{"formula": "ordered TiSe0.5S1.5", "sg": "C2/m", "xc": "r2SCAN+rVV10", "shear modulus [GPa]": 28, "Young's modulus [GPa]": 68}
{"formula": "Li2AlBS4", "sg": "I-4", "case": "temperature: 300, mass of: B, mass: 27.0", "xc": "Boltzmann equation in r2SCAN, with B's mass set to 27", "share of the lattice thermal conductivity that is tunnelling between modes at 300 K by the Boltzmann equation in r2SCAN, with one element's mass changed [%]": 1.09, "share of the heat-carrying phonons' scattering that is by four-phonon collisions at 300 K by the Boltzmann equation in r2SCAN, with one element's mass changed [%]": 7.1, "free path beyond which half of the heat is carried at 300 K by the Boltzmann equation in r2SCAN, with one element's mass changed [nm]": 70.7, "lattice thermal conductivity along a at 300 K by the Boltzmann equation in r2SCAN, with one element's mass changed [W/(m K)]": 13.28, "lattice thermal conductivity along b at 300 K by the Boltzmann equation in r2SCAN, with one element's mass changed [W/(m K)]": 13.28, "lattice thermal conductivity along c at 300 K by the Boltzmann equation in r2SCAN, with one element's mass changed [W/(m K)]": 16.03}
{"formula": "Al1 Cu6 Zn6", "sg": "Fmm2", "xc": "r2SCAN, from the Fermi surface", "mean plasma frequency [eV]": 5.57}
{"formula": "CmTiMoO6", "sg": "Pna21", "xc": "r2SCAN+U", "density [g/cm³]": 7.42, "energy above competing phases [meV/atom]": 14}
{"formula": "scandium monosulfide", "sg": "P63/mmc", "case": "(10-11) slab", "xc": "r²SCAN", "work function [eV]": 3.5}
{"formula": "Zn4CoS5", "sg": "I-4", "xc": "r²SCAN", "density [g/cm³]": 4.13, "energy above competing phases [meV/atom]": 13, "cohesive energy [eV/atom]": 3.41}
{"formula": "Hf1 N1 Ti3", "sg": "Pmn21", "xc": "G0W0@r2SCAN", "lifetime of electrons at 2 eV by G0W0 [fs]": 3.7, "inelastic mean free path of electrons at 2 eV by G0W0 [nm]": 0.6, "inelastic mean free path of electrons at 5 eV by G0W0 [nm]": 0.2, "lifetime of holes at 2 eV by G0W0 [fs]": 2.4, "inelastic mean free path of holes at 2 eV by G0W0 [nm]": 0.5}
{"formula": "Bi1 Na1 Se2", "sg": "Fd-3m", "case": "temperature: 600, bands: hse06, carriers: electrons, doping: 19", "xc": "AMSET without the carriers' screening of phonons (r2SCAN's bands fitted to HSE06's, with spin-orbit coupling)", "mobility of electrons at 600 K by AMSET [cm²/(V s)]": 8, "mobility of electrons at 600 K by AMSET along the second-best axis [cm²/(V s)]": 8, "share of polar phonons in the pure crystal's scattering of electrons at 600 K [%]": 95, "rate at which polar phonons scatter electrons in the pure crystal at 600 K [per ps]": 288.4, "mobility with 10¹⁹ electrons per cm³ at 600 K by AMSET [cm²/(V s)]": 7, "conductivity with 10¹⁹ electrons per cm³ at 600 K by AMSET [S/cm]": 12}
{"formula": "In1 La4 S3", "sg": "Pm-3m", "case": "compare: mixture", "xc": "LDA", "volume in LDA [Å³ per atom]": 26.23, "formation energy in LDA [eV per atom]": -1.727}
{"formula": "O1 Ta4", "sg": "C2/m", "case": "(1 0 0) slab", "xc": "GGA-PBEsol", "surface energy [J/m2]": 2.4}
{"formula": "O6 Sr2 Ta1 Tm1", "sg": "P21/c", "xc": "r²SCAN", "remark": "4f moments left out", "net magnetic moment [μB/atom]": 0.0}
{"formula": "germanium disulfide", "sg": "P42/nmc", "xc": "HSE06 with spin-orbit coupling where it matters, averaged at 300 K, over all directions", "mean hole mass in HSE06 [mₑ]": 1.09}
{"formula": "Ag6 Ge3 P12 Sn7", "sg": "R3", "xc": "r²SCAN", "formation energy [eV/atom]": -0.1}
{"formula": "O4 Sn1 Zr1", "sg": "Pmmm", "xc": "HSE", "net magnetic moment [μB/atom]": 0.0}
{"formula": "Cd1 Cu2 Te4 Zn1", "sg": "Pmn21", "xc": "r²SCAN", "density [g/cm³]": 6.03, "energy above competing phases [meV/atom]": 72, "cohesive energy [eV/atom]": 2.68, "states at Fermi level [per eV per atom]": 0.61}
{"formula": "ordered Ba0.5Sr0.5Si2", "sg": "P-3m1", "xc": "r²SCAN", "net magnetic moment [μB/atom]": 0.0}